Calculated properties

Within Boltzmann transport at a constant relaxation time (r2SCAN's bands fitted to HSE06's, with spin-orbit coupling), monoclinic ZrPbO4 [P2/c, #13] (temperature: 300, bands: hse06, doping: 18) is found to have a thermoelectric power from the band structure alone at an electron density of 10¹⁸ cm⁻³ and 300 K of -446 μV K⁻¹, an electron conductivity effective mass at n = 10¹⁸ cm⁻³ and 300 K of 0.57 m_0, an electron complexity factor at n = 10¹⁸ cm⁻³ and T = 300 K of 1.3, a power factor S²σ at optimal electron doping at 300 K for a relaxation time of 10 fs of 7.1 μW/(cm K²), an n-type PF_max (best axis, 300 K, τ = 10 fs) of 10.7 μW/(cm K²) and a best-to-worst-axis S²σ ratio at 300 K, at the electron concentration that maximises the best-axis S²σ of 6.2.